Calculated properties

At the r2SCAN level, P substituting for Ti at the coincidence interface of C54 TiSi2(001) with Ru(0001) (1 solute atom per 0.79 nm², 1:3 surface cell match, 29.9° rotation, Ru strained by 2% and 1.4%, a < b < c setting) (remark: not checked against measurements; an idealized interface, with no sites tried inside the Ru) shows a segregation energy at the most stable site, relative to a substitutional site in bulk TiSi2 (negative = favorable segregation) of -2.03 eV. At the r2SCAN level, substitutional Mo on Ti sites at the (113) twin boundary of C54-TiSi2 (Ti replaced by the solute 0.5 Å from the plane of the boundary, one solute every 0.72 nm², axes a, b, c in order of increasing length) (remark: not checked against measurements) shows an energy change on moving the solute from a substitutional site in bulk TiSi2 to the segregation site of 0.31 eV.